First-principles data

Formula; Theory; B-Br distance in the transition state (breaking bond) [Å]; Magnitude of the transition state's imaginary frequency (rigid slab) [cm-1]; Net Bader charge on the adsorbate in the transition state [e]; Zero-point correction to the forward barrier [eV]
decomposition of surface-bound BH2Br to surface-bound BH2 and bromine adatom on W(110); rev-vdW-DF2; 2.33; 122; -0.90; -0.04